First-principles data

Compound	Symmetry	System	Method	Remark	Result
AlGa6N7	Cm, no. 8	neutral vacancy on the N sublattice (V_N) (site 3 of 7), calculated in a cell of 28 atoms	r2SCAN	-	mean outward shift of the defect site's first shell of neighbours -0.047 Å; largest shift of a host atom 0.072 Å
TaVMo	Imma	-	PET-OMAD-S (machine-learned potential)	-	volume 16 Å³ per atom
Al5Ni4Ru	P4/mmm, no. 123	(1 1 0)-oriented surface, 6.2-Å-thick slab	HSE06	-	density of states within about 0.2 eV of the Fermi level 0.381 states/eV per atom
Al3RhRu2	P4/mmm, no. 123	neutral vacancy on the Al sublattice (V_Al) (next to 8 Ru), 24-atom supercell, referenced to the pure elements	MS-B86bl	doubtful: it includes the strain energy of another functional's geometry	formation energy 5.0 eV